PBEsol+U gives HfZr2TiO8 in Cmm2 a theoretical band gap of 2.89 eV.
PBE predicts that the (001) surface of rutile HfO2 in P42/mnm (14.6 Å film) has an electron affinity of 2.02 eV. Experiment gives HfO2 (phase not stated) an electron affinity of 2.7 eV.
AM05 predicts that the (100) surface of θ-Al2Cu in I4/mcm (8.9 Å film) has a work function of 3.95 eV.
PBE predicts that the (010) surface of TaWC2 in C2/m (7.8 Å film) has a density of states within about 0.2 eV of the Fermi level of 0.443 states/eV per atom.
PBE gives PtPdGeSi (1 0 0) in Pmn21 (5.4 Å film) a mean distance to the nearest neighbour of 2.433 Å, a distance between the film's outermost nuclei of 3.678 Å and a shortest distance between two atoms of 2.385 Å.
PBE+D3(BJ) gives RbGeCl3 (1 0 0) in P21/m (21.9 Å film) an ionization energy of 5.65 eV.
LDA gives Cd-site In (site 6 of 6) in Cd3SSeTe in P3m1 (1 in 18) (remark: doubtful: the moment doesn't fit the electron count, so bands are partly filled on this k-mesh) a theoretical gap between filled and empty levels of 0.000 eV.
PBE gives the (010) surface of PdNiSi2 in Pmn21 (10.7 Å film) a work function of 4.72 eV.
RPBE gives Ta substituting for Mo in HfZrWMo3 in R3m (1 in 12) (remark: doubtful: it includes the strain energy of another functional's geometry) a substitution energy of 0.04 eV.
PBE gives TaIn in Pm-3m a density of states within about 0.4 eV of the Fermi level of 1.027 states/eV per atom, a Drude plasma energy (mean over directions) of 6.020 eV, a resistivity times mean free path, ρλ (mean over directions) of 7.333 10⁻¹⁶ Ω m² and an energy of mixing from Ta and In in the Im-3m structure of 533.0 meV/atom.
PBE predicts that a neutral O interstitial in beta-Si3N4 in P63/m (28-atom cell, Si-rich) has a formation energy of 1.68 eV.
rev-vdW-DF2 gives a neutral Si vacancy (site 5 of 5) in NbW2GeSi5 in Cm (27-atom cell) a density of states within about 0.4 eV of the Fermi level of 0.361 states/eV per atom.
PBEsol gives LaSiGeTaO8 in I-4m2 a formation energy of -2.64 eV per atom.
r2SCAN gives Ni-site Fe in cubic Laves phase ScNi2 (1 in 16) a substitution energy of 0.60 eV.
PBE+D3(BJ) predicts that a (0001) slab of low quartz (SiO2) (12.7 Å film) (remark: doubtful: it includes the strain energy of another functional's geometry) has a surface energy of 2.42 J/m². Measurements on SiO2 (quartz, P3121) find a mean surface energy of 0.78 J/m² (powder).
PBE gives a neutral Sc vacancy (5-fold site) in Sc2ZnO4 in R3m (28-atom cell) a net spin moment of the cell of 3.002 μB and a largest spin moment on one atom of 0.340 μB.
LDA predicts that Ni has a magnetic moment of 0.60 μB per atom. In experiments on Ni (Fm-3m), the saturation moment per atom is 0.6 μB (fcc).
r2SCAN gives the (010) surface of Mg2CdZnO4 in Cm (8.4 Å film) an electron affinity of 3.81 eV.
r2SCAN predicts that a neutral Ta vacancy in HfTa2C3 in P-3m1 (24-atom cell) has a mean outward shift of the defect site's first shell of neighbours of 0.067 Å and a largest shift of a host atom of 0.078 Å.
PBE gives Sn2GeSi in R3m a volume of 28.9 Å³ per atom.
rev-vdW-DF2 predicts that SnGeS2 in P21/m has a theoretical smallest direct gap of 1.015 eV.
LAK gives Mg3P2 (11-20) in P-3m1 (8.3 Å film) a theoretical smallest direct gap of 1.596 eV. In experiments on bulk Mg3P2 (Ia-3), the band gap is 1.6 eV (approximate value).
PET-OMat-S (machine-learned potential) gives an atomically thin sheet of BP in P63/mmc (1 layer) (remark: doubtful: it includes the strain energy of another functional's geometry) a formation energy of -0.04 eV per atom.
PBE+D3(BJ) predicts that an atomically thin sheet of HfZrN2Cl2 in R3m (1 layer) has an electron affinity of 4.56 eV.
r2SCAN gives the (11-20) surface of MgS2 in R-3m (3.9 Å film) an ionization energy of 5.86 eV.
PBE+D3(BJ) gives Ta2PdSe6 in C2/m a density of states within about 0.2 eV of the Fermi level of 0.163 states/eV per atom.
PBEsol gives the (11-20) surface of Sc2O3 in R3m (5.1 Å film) a theoretical band gap of 3.50 eV. Experiment gives bulk Sc2O3 (Ia-3) a band gap of 6.0 eV (approximate).
HSE06@PBE gives RbTlTe (0 1 0) in Pnma (7.7 Å film) a theoretical smallest direct gap of 1.597 eV.
r2SCAN predicts that the (11-20) surface of Pb3SSeTe in P3m1 (8.6 Å film) has an electron affinity of 3.51 eV.
PBE+D3(BJ) predicts that an atomically thin sheet of BiSbSeTe2 in P2/m (3 layers) has an electron affinity of 4.51 eV.
HSE06@PBE predicts that In2GaAlO6 in P-6m2 has a theoretical widest gap near the Fermi level of 3.473 eV and a theoretical gap between filled and empty levels of 3.473 eV.
PET-OMat-S (machine-learned potential) gives MoRuGe2 in P21 a lowest optical phonon at the zone centre (negative if imaginary) of 90.22 cm⁻¹.